Calculated properties

According to HSE06-D3(BJ)//r2SCAN+rVV10, the reaction Cl(g) + H* → HCl(g) (abstraction by a radical) at a surface Si atom on hydrogen-terminated Si(111) surface (periodic cell with a 1.15 nm² cross section) (remark: a state is metallic, and so sensitive to the k-mesh; its electronic state is in doubt; its k-points omit Γ, so the gap may be too wide; other bonds change too) has a theoretical gap of the thin slab with its surface states (at the transition state) of 0.28 eV.

At the PBEsol on HSE06 geometries level, Ga on Al's site next to a vacancy of Al in wurtzite AlN (space group P63mc) (charge -2, spin 1/2, about Cs symmetry, nucleus: N with 3 Al at 1.79 to 1.80 Å, 3.49 Å from the atom with the most spin) shows a quadrupole coupling eQVzz/h of ¹⁴N of -0.29 MHz and a net spin on the atom (in its Voronoi cell) of 0.040 electrons.

At the harmonic transition-state theory on rev-vdW-DF2 level, the reaction SiH3CH3* → CH3* + SiH3* on Ni-terminated δ-Ni2Si(100) (axes b < a < c) precovered with 2.9 PF3 per nm² (simulation cell of 1.05 nm² in the surface plane) (remark: this method missed its lab check on clean surfaces' barriers; the layer rearranges into a higher form than its reference, and a lower one may exist; the barrier may be too high, as the path starts above the reactants' lowest state) shows a log10 of the backward rate constant in s⁻¹ (300 °C, per site at unit coverages) of 1.6.

At the r2SCAN ΔSCF on r2SCAN+rVV10 geometries level, a surface Ru atom (bonded to 9 Ru, and to Cl of the adsorbate; 1.2 Å below the adsorbate-free surface's top heavy atom) beside intact adsorbed GaCl3 on Ru(0001) surface with a 1/4 ML p(2×2) oxygen adlayer in hcp hollow sites (adsorption density 0.99 nm⁻²) (remark: its lab check passed, but had no case like this; at best metastable, as a reacted form is lower) shows a core-level Ru 3d5/2 binding energy (from the Fermi level, calibrated to one measured line) of 279.66 eV, a core-level Ru 3d5/2 binding-energy shift (relative to the substrate's own line) of -0.34 eV, an initial-state part of the Ru 3d5/2 shift (relative to the substrate's own line) of -0.31 eV and a final-state (screening) part of the Ru 3d5/2 shift (relative to the substrate's own line) of -0.03 eV.

According to rev-vdW-DF2//r2SCAN+rVV10, the etch step (*O)3Si(OCH3) + HCl(g) → (*O)3SiCl + CH3OH(g) (HCl replacing OCH3) on α-cristobalite SiO2 (101) slab, OCH3 coverage 4.9 nm⁻² (periodic slab with a lateral area of 1.63 nm²) (remark: not checked against measurements) has an adsorption energy before reaction (negative if bound) of -0.33 eV, a reaction energy (from the separated reactants to the separated products) of 0.29 eV, a reaction energy (from the separated reactants to the separated products, at the best site found) of 0.21 eV, a reaction energy (from the separated reactants to the adsorbed products, before desorption) of -0.07 eV and a desorption energy of the gaseous product of 0.35 eV.

According to rev-vdW-DF2 on r2SCAN+rVV10 geometries, isolated Ti atom on a suspended pristine 1H-MoTe2 monolayer (remark: the same calculation in r2SCAN+rVV10 missed its lab check; at its deepest site the atom has taken the place of one Mo, which it pushed off) has a binding energy (at its deepest site, against the free atom, positive if bound) of 4.78 eV.

According to LDA, lanthanum- and antimony-doped TiO2 anatase (1 La and 1 Sb in place of titanium in 16 formula units) (lowest-energy configuration found, zero stress, SG Pm, ideal anatase axes a ≤ b, single-domain, 0 K, strain held fixed) (remark: the same calculation in r2SCAN+rVV10 missed its lab check; a very soft mode makes the permittivity uncertain along one axis; functionals give different space groups; the cell is polar, so this may be a frozen ferroelectric's response) has a lowest principal static permittivity of 21.4, a middle principal static permittivity of 35.7 and a highest principal static permittivity of 157.

At the r2SCAN level, the vacancy-S pair (VO–SO) in monoclinic HfO2 (net charge -2, at the O lattice position having 3 Hf atoms 2.04 to 2.14 Å away) (remark: such values missed their lab check) shows an initial-state O 1s binding-energy shift from the perfect crystal (one atom 3.8 Å from the defect's centre, the lower in value of 2 sorts there) of -0.31 eV, an initial-state O 1s binding-energy shift from the perfect crystal (one atom 3.8 Å from the defect's centre, the higher in value of 2 sorts there) of -0.21 eV, an initial-state O 1s binding-energy shift from the perfect crystal (one atom 3.9 Å from the defect's centre) of -0.23 eV and an initial-state O 1s binding-energy shift from the perfect crystal (one atom 4.2 Å from the defect's centre) of -0.23 eV.

At the r2SCAN+rVV10 level, the etch step (*Si)3SiCl + Br(g) → (*Si)2SiBrCl + *Si• (Br• breaking the Si-Si back bond) on Si(111) terminated with one Cl per outermost Si atom (lateral cell area of 1.15 nm²) (remark: without the halogen atom's spin-orbit coupling) shows a zero-point correction to the transition-state energy (relative to the separated reactants) of -0.01 eV, a zero-point correction to the adsorption energy before reaction of 0 eV and a zero-point correction to the reaction energy (from the separated reactants to the product) of 0.01 eV.

At the r2SCAN level, Al on In's site at the In core of the 90° Shockley partial in InP (space group F-43m) (Burgers vector 1/6⟨112⟩, line along ⟨110⟩, glide plane (111), core structure: glide set, with the double-period reconstruction, one defect per 16.7 Å of line) shows a distance from Al to its nearest atom (in the bulk, charge 0) of 2.40 Å, a Löwdin charge of Al (in the bulk, charge 0) of 0.41 e and a relaxation volume (in the bulk, charge 0) of -12.1 Å³.

At the optB88-vdW on rev-vdW-DF2 geometries level, an ordered monolayer of the alcohol C12H26O (R-OH → RO* + H*, R = dodecyl, H* on a surface anion) on pristine (110) surface of rutile SnO2 (areal density 2.33 nm⁻², 1-molecule supercell) (remark: not checked against measurements; sensitive to the slab's thickness) shows a reaction energy per molecule (from the uncoated surface and the gas, negative if favourable) of -3.20 eV.

At the LDA on r2SCAN+rVV10 geometries level, an MFM capacitor at V = 0 (film: Pca21 Hf0.5Zr0.5O2 (001), both electrodes: TiN (111) with Ti termination) (8 cation planes thick, ordered alloy, rock-salt TiN strained to fit the film, single domain, polarization counted from cubic fluorite, with Al in place of all the outermost cations and 1/2 O removed for each outermost cation at its top interface) (remark: not checked against measurements; an interface reacted; such voltages were far off in lab checks, mostly with the wrong sign) shows a built-in voltage (top electron barrier minus bottom, at zero displacement field) of 0.46 V.

According to r2SCAN, Ir migration by the vacancy mechanism in TiSi (space group Pnma) (on Si's site, paired with a vacancy of Si, axes b < c < a) has a Bader charge of Ir (at the transition state) of -1.92 e, a magnetic moment of Ir (at the transition state) of 0.02 μB, a relaxation volume (at the transition state) of 1.0 Å³, a shortest Ir-Si distance (at the transition state) of 2.37 Å and a shortest Ir-Ti distance (at the transition state) of 2.55 Å.

At the ωB97X-D3(BJ) level, the product complex of the gas-phase ligand exchange MoO2(acac)2 + BH3 → MoH(O)2(acac) + BH2OC(CH3)(CHC(CH3)(O)) (singlet; acac: acetylacetonate) shows a Mo-O distance (bond that the reaction breaks) of 3.64 Å, a Mo-O Mayer bond order (bond that the reaction breaks) of 0.00, a B-H distance (bond that the reaction breaks) of 3.51 Å, a B-H Mayer bond order (bond that the reaction breaks) of 0.00, a Mo-H distance (bond that the reaction forms) of 1.70 Å and a Mo-H Mayer bond order (bond that the reaction forms) of 0.94.

According to r2SCAN+rVV10, a single Rh adatom on monolayer WS2 has a distance to the nearest S atom (at its lowest site) of 2.25 Å, a height above the clean surface's outermost atom (at its lowest site) of 1.22 Å, a Bader charge (at its lowest site) of 0.25 e and a magnitude of its Hirshfeld spin moment (at its lowest site) of 0.71 μB.

At the RPBE//r2SCAN+rVV10 level, the reaction F* + BF2* → BF3 (ligand's removal by a reducing agent's fragment; following BF3 → BF2* + F*; the grafted B is bonded to one Al of the surface) on clean (111) surface of Al (1.10 nm² slab cell) (remark: not checked against measurements; includes a rearrangement after desorption) shows a desorption energy of the gaseous product of -0.64 eV.

According to DD-PBE0 on HSE06 geometries, the vacancy-Zr pair (VIn–ZrIn) in bixbyite In2O3 (space group Ia-3) (charge -1, spin 1/2, on the In site with 6 O at a mean 2.18 Å and the In site with 6 O at a mean 2.19 Å, about C1 symmetry, nucleus: In with 6 O at 2.10 to 2.27 Å, 2.22 Å from the atom with the most spin) (remark: this charge is never the stable one; the isotropic part lacks core polarization) has an isotropic ¹¹⁵In hyperfine coupling a of -71.4 MHz and an axial ¹¹⁵In hyperfine coupling b (A∥ = a + 2b) of -2.55 MHz.

According to a mean-field microkinetic model on r2SCAN+rVV10//rev-vdW-DF2 (worse than guessing on published processes), the thermal ALD recipe for NiAl with Ni(CO)4 dosed before Al(CH3CH(CH2)CH3)3 on (110)-oriented, Al/Ni-terminated NiAl (doses: 10 Pa for 2 s then 100 Pa for 10 s, with 5 s purges) (remark: this model missed its lab check; growth from the precursor alone may be false; the model has no sink for the precursor's carbon, so any that stays limits growth; unlimited, CVD-like growth from an endless supply of gas, off the film's composition, with solid C favoured) has a net Ni growth per cycle (100 °C) of 2.6 atoms/nm², a net Ni growth per cycle (200 °C) of 160 atoms/nm², a net Al growth per cycle (300 °C) of 0.26 atoms/nm² and a net Ni growth per cycle (300 °C) of 5100 atoms/nm².

At the transition-state theory on RPBE with r2SCAN+rVV10's prefactor level, an Ag monomer at a close-packed step on Pt(100) (remark: the same calculation in r2SCAN+rVV10 missed its lab check on barriers) shows a rate per path of hopping on the terrace (25 °C) of 260000 s⁻¹, a rate per path of hopping on the terrace (100 °C) of 6.6e+06 s⁻¹, a rate per path of hopping on the terrace (250 °C) of 2.6e+08 s⁻¹ and a rate per path of hopping on the terrace (400 °C) of 2e+09 s⁻¹.

According to DD-RSH-CAM, a Na substitutional on Pb (NaPb) in antiferroelectric PbZrO3 (Wyckoff position 4h, coordinated by 8 O at 2.73 Å on average) (remark: this charge state isn't settled) has a distance from the Na atom to its nearest neighbour, O (charge +3) of 2.47 Å, a displacement of the Na atom from the lattice site (charge +3) of 0.17 Å, a distance from the Na atom to its nearest neighbour, O (charge -1) of 2.44 Å and a displacement of the Na atom from the lattice site (charge -1) of 0.10 Å.

According to r2SCAN on HSE06 geometries, the vacancy-Sn pair (VGa–SnGa) in monoclinic Ga2O3 (charge 0, spin 1, on the Ga site with 4 O at a mean 1.84 Å and the Ga site with 4 O at a mean 1.84 Å, about C2h symmetry, nucleus: Ga with 4 O at 1.83 to 1.88 Å, 3.27 Å from the atom with the most spin, mean of 4 alike) (remark: the isotropic part lacks core polarization; in a test radical the isotropic part was over 25% off the all-electron value) has an isotropic ⁶⁹Ga hyperfine coupling a of -1.66 MHz and an axial ⁶⁹Ga hyperfine coupling b (A∥ = a + 2b) of 0.20 MHz.

According to RPBE-D3(0) on r2SCAN+rVV10 geometries, one Ar atom on free-standing graphene with a trivacancy (remark: r2SCAN+rVV10 missed its lab check on the few such cases measured; partly strain, at r2SCAN+rVV10's lattice constant) has an energy relative to the free gas (at the transition state for passing through) of 5.39 eV.

At the harmonic transition-state theory on rev-vdW-DF2 level, the reaction Al(N(CH3)2)(EtCp)* → Al(N(CH3)2)* + (EtCp)* on Al-terminated Ni2Al3(10-11) (remark: this method missed its lab check on barriers) shows a log10 of the forward rate constant in s⁻¹ (200 °C) of 8.4, a log10 of the forward rate constant in s⁻¹ (300 °C) of 9.1, a log10 of the forward rate constant in s⁻¹ (400 °C) of 9.7 and a log10 of the backward rate constant in s⁻¹ (300 °C, per site at unit coverages) of 6.7.

According to PBEsol ΔSCF on HSE06 geometries, a C atom (bonded to 1 O at 1.40 Å and 3 C at 1.63 to 1.67 Å; bonded to the added O; 0.9 Å into the 4H-SiC from the interface at the Si face (0001) of 4H-SiC) at a regular C-C bond with added O (charge 0; 0.5 Å into the 4H-SiC from the interface at the Si face (0001) of 4H-SiC) in a stack of SiO2 on the polar faces of 4H-SiC (model 4) (remark: atoms' shifts narrowly missed their lab check; one small model of the interface; a bond of the stack has broken; the named bond stays whole, and another breaks) has a core-level C 1s binding-energy shift (relative to the same atom without the defect) of 1.45 eV, an initial-state part of the C 1s shift (relative to the same atom without the defect) of 1.49 eV and a final-state (screening) part of the C 1s shift (relative to the same atom without the defect) of -0.04 eV.